{"formula": "Pd4Sn", "sg": "Cmmm, orthorhombic", "xc": "HSE06", "lowest ω_opt(Γ) (< 0 if imaginary) [1/cm]": 106.4}
{"formula": "Cs2KRhCl6", "sg": "Fm-3m, cubic", "xc": "PET-MAD-S 1.6 (machine-learned potential)", "lowest ω_opt(Γ) (< 0 if imaginary) [1/cm]": 36.09}
{"formula": "LaGaAl", "sg": "P6_3/mmc, hexagonal", "xc": "PET-OMat-S (machine-learned potential)", "lowest ω_opt(Γ) (< 0 if imaginary) [1/cm]": 47.87}
{"formula": "Ba3La", "sg": "I4/mmm, tetragonal", "xc": "MACE-MPA-0 (machine-learned potential)", "lowest ω_opt(Γ) (< 0 if imaginary) [1/cm]": 16.63}
{"formula": "ScZrSnC", "sg": "P-6m2, hexagonal", "xc": "PBEsol", "lowest ω_opt(Γ) (< 0 if imaginary) [1/cm]": 63.21, "phonon resistivity ρph perpendicular to c at T = 300 K [μΩ-cm]": 13.31, "ρph(300 K) along c [μΩ-cm]": 68.09, "dimensionless electron–phonon coupling λel-ph": 0.241, "electron mean free path at 300 K [nm]": 10.67}
{"formula": "MnPd2PtO6", "sg": "Cmmm, orthorhombic", "xc": "PBEsol", "lowest ω_opt(Γ) (< 0 if imaginary) [1/cm]": 46.69}
{"formula": "CaLaAuCu", "sg": "F-43m, cubic", "xc": "PBEsol", "lowest ω_opt(Γ) (< 0 if imaginary) [1/cm]": 55.25, "dimensionless electron–phonon coupling λel-ph": 0.532, "electron mean free path at 300 K [nm]": 4.728}
{"formula": "Ba2Au3Pb", "sg": "Pmm2", "case": "on the lattice of Ba2Au3Ge", "xc": "HSE06", "lowest ω_opt(Γ) (< 0 if imaginary) [1/cm]": 30.54}